Computed values

Formula, Case, Theory, Remark, log10 of the rate constant (s⁻¹) for reaction from the adsorbed state at 300 °C, log10 of the rate constant (s⁻¹) for reaction from the adsorbed state at 400 °C
"H-saturated Si(100)-2×1 (two H per dimer, one on each Si)", "reaction Si-H* + TaF5 → Si-TaF4* + HF (ligand exchange on a hydrogen-ended surface), 1.18 nm² cell", transition-state theory on rev-vdW-DF2//r2SCAN+rVV10, not checked against measurements, -0.7, 1.3